Calculated properties

InPt$_{4}$Gd in F$\bar{4}$3m, No. 216
functional: r²SCAN
net magnetic moment μ: 1.2 μ_B/atom

B1 CrN
functional: r²SCAN
remark: not the ground state
net magnetic moment μ: 1.5 μ_B/atom

CoAgCs$_{2}$F$_{6}$ in Fm$\bar{3}$m, No. 225
functional: PBE
net magnetic moment μ: 0.4 μ_B/atom

CoTi in Pm$\bar{3}$m, No. 221
functional: LDA
remark: doubtful
net magnetic moment μ: 0.0 μ_B/atom